Computed values

At the DFT-r2SCAN level, ordered Mg0.5Zn0.25Cd0.25Se in Cm shows an ε_∞ (isotropic average) of 5.203 and a n_avg (long-wavelength limit, mean over directions) of 2.281. According to DFT-r2SCAN, ordered In0.5Ga0.5S in P21/m ((010) plane strained biaxially by +1.6%) has a softest optical mode frequency at q = 0 (negative if unstable) of 35.94 cm-1. At the r²SCAN+SOC level, Rb2AcBiS4 in P2/m shows a directionally averaged hole effective mass (harmonic mean) of 0.807 m₀. According to DFT-r2SCAN, yttrium pentaphosphide in P21/m (ε_[010] = -1.6%, uniaxial) has an E_strained − E_unstrained of 2.621 meV atom⁻¹ and an axial stress under uniaxial loading (tensile positive) of -2.558 GPa.